{"formula": "baddeleyite (ZrO2)", "case": "Sr-Ge pair (Sr_Zr–Ge_Zr), charge -1, spin 1/2, about C1 symmetry, nucleus: Zr with 7 O at 2.00 to 2.36 Å, 2.15 Å from the atom with the most spin", "xc": "HSE06", "remark": "this charge is never the stable one; the isotropic part lacks core polarization", "⁹¹Zr anisotropic hyperfine coupling constant b (A∥ = a + 2b) [MHz]": -0.65}
{"formula": "the gas-phase abstraction ScCp2Cl + SiCl3 → ScCp2 + SiCl4", "xc": "r2SCAN-D4//ωB97X-D3(BJ)", "remark": "the same calculation in ωB97M-V missed its lab check on transition metals' reaction enthalpies", "H(products) − H(reactants) at 298 K [kJ mol⁻¹]": 45.0}
{"formula": "amorphous In-Ga-Zn-O (In:Ga:Zn = 1:4:1)", "case": "O atom (neighbours Ga at 1.87 Å (which has 4 O), Ga at 1.90 Å (5 O), Zn at 2.00 Å (4 O)), quenched sample no. 4, free of defects", "xc": "r2SCAN ΔSCF", "remark": "not checked against measurements; a learned potential made the glass", "O 1s core-level binding energy shift relative to the O average in the defect-free film [eV]": -0.32}
{"formula": "C-decorated Σ9 (114)[1-10] symmetric tilt grain boundary in fcc Ir", "case": "interstitial solute, areal density 3.19 nm⁻²", "xc": "PBEsol with spin–orbit coupling + Landauer transport", "remark": "the same calculation in r2SCAN missed its lab check on pure metals' clean boundaries; a lower structure may exist; may not be converged", "excess specific resistance relative to the clean boundary [fΩ m²]": 0.079, "RA product [fΩ m²]": 0.663, "electron reflection coefficient R (mean) [%]": 56.4, "Landauer conductance per unit area [×10¹⁵ S/m²]": 0.8503}
{"formula": "otherwise H-terminated Ge(001)-(2×1)", "case": "reaction SiHCl3(g) → SiHCl2* + Cl* (dissociative adsorption; SiHCl2 goes to the Ge atom and Cl to the Sn atom) at neighbouring atoms of two dimers in one row (bare Ge and bare Sn), slab model with a 2.56 nm² lateral cell", "xc": "RPBE//r2SCAN+rVV10", "remark": "r2SCAN+rVV10 missed its lab check on barriers", "energy barrier measured from the adsorbed state [eV]": 0.42, "relative energy of the transition state (zero = separated reactants) [eV]": 0.80, "reverse activation energy [eV]": 1.40, "overall energy barrier (largest rise from any state to a later one) [eV]": 0.80}
{"formula": "wurtzite GaN with Sr on 16.7% of the cation sites and Sn on 16.7% of the cation sites", "case": "stress-free, one quasi-random Ga32Sr8Sn8N48 cell, lowest unconstrained path found for polarization reversal in 48 formula units", "xc": "PBEsol", "remark": "not checked against measurements", "polarization switching barrier [meV per formula unit]": 64.1}
{"formula": "wet-etch step in which HF and H3O⁺ in water jointly break the Si-Ge bond of the SiGe cluster model SiH3-GeH3", "case": "direct reaction with 1 M pre-associated etchant without forming an adduct, 3 extra explicit solvent waters", "xc": "ωB97M-V/SMD//B3LYP-D4", "remark": "this method missed its lab check", "reactant-complex free energy at 25 °C, referenced to the free reactants [kJ mol⁻¹]": 29.6, "Gibbs energy of activation Δ‡G with respect to the separate reactants (Si-F forms as Si-Ge breaks, transfer of 3 H, T = 25 °C) [kJ mol⁻¹]": 118.6, "product-complex free energy at 25 °C, referenced to the free reactants [kJ mol⁻¹]": -57.6}
{"formula": "clean Rh(111) surface after uptake of 8.0 Cl atoms/nm²", "case": "removal of one surface atom as RhCl(g), periodic surface cell, 0.75 nm² in area", "xc": "RPBE//r2SCAN+rVV10", "remark": "not checked against measurements; an upper bound; r2SCAN+rVV10's magnetism here may be an artefact", "lowest-energy removal cost among the sites examined, any ligands taken off the surface [eV]": 4.05}